compound; case; method; remark; Fermi level above the amorphous In2O3 VBM at which charge states +3 and 0 have equal formation energy [eV]
V_O with NH added, near the amorphous HfO2/amorphous In2O3 interface; in the amorphous HfO2, 0.0 Å away from interface 1; HISS; "one site in one model; the glass itself may hold the carrier; the passivant doesn't stay bonded at the defect; includes a wider rearrangement of the stack; its depth differs with its charge; the same calculation in HSE06 missed its lab check"; 2.16